Simulation summary

Formula & Case & Theory & Remark & Computed first moment of the majority-spin Mn d-derived in-gap band, measured from the VBM [eV] & Computed majority-spin in-gap Mn d level, bottom relative to E$_{VBM}$ [eV] & Computed upper edge of the majority-spin Mn d in-gap level relative to the VBM [eV] & Fractional occupation of the majority-spin Mn d level within the gap [%] & Share on Mn of the majority-spin Mn d level in the gap [%] \\
\hline
R3m-phase InGaZnO$_4$ doped on the In site at Mn/(Mn + In) = 11.1 at.% (1.4×10²¹ Mn atoms/cm³) & crystal with Ga and Zn in separate layers, periodic array of neutral dopants, at the undoped r2SCAN lattice, no spin-orbit coupling & LAK on r²SCAN geometries & not checked against measurements & 0.98 & 0.94 & 1.03 & 100 & 54 \\